Task: estimate the r²SCAN result for Ca4BiTe2Br (Cmme).
Answer: formation energy per atom -1.73 eV per atom

Q: What does rSCAN give for Zr3NbAl2N2 (P3m1, trigonal) (remark: doubtful: it includes the strain energy of another functional's geometry)?
A: The formation energy per atom is -1.12 eV per atom.

Task: estimate the PBEsol result for Mn4Co2GaSi (P-4m2, tetragonal) (remark: doubtful).
Answer: formation energy per atom -0.31 eV per atom

Q: What does vdW-DF give for VSb3Te8 (R-3m, rhombohedral) (remark: doubtful: it includes the strain energy of another functional's geometry)?
A: The formation energy per atom is -0.02 eV per atom.